Calculated properties

Q: What does MVS give for BaSr3Sn4O12 (space group P4/mmm)?
A: The calculated band gap is 2.47 eV.

Q: What does WC give for Ba3OSe2 (space group P-3m1, trigonal) (using the Ba3OS2 cell parameters)?
A: The calculated band gap is 1.62 eV.

Task: estimate the B3PW91 result for manganese monotelluride (MnTe) (space group Cmc2_1, orthorhombic).
Answer: calculated band gap 3.22 eV
As measured, MnTe (NiAs type, P63/mmc) has an optical gap of 1.3 eV (bulk, p-d transition).

Q: What does HISS give for Zr2AuAg (space group P4/mmm, tetragonal)?
A: The calculated band gap is 0.00 eV.

Q: What does vdW-DF3-opt2 give for NbAl (space group Cmcm, orthorhombic)?
A: The calculated band gap is 0.00 eV.

Q: What does HSE give for Li2SrO2 (space group P-3m1, trigonal)?
A: The calculated band gap is 5.83 eV.

Q: What does GW (G0W0 from r²SCAN) give for Sn2Ge2STeSe2 (space group Pm)?
A: The calculated band gap is 1.11 eV.

Q: What does MS1 give for BaCaMg (space group I4mm) (+2% biaxial strain in the (110) plane)?
A: The calculated band gap is 0.00 eV.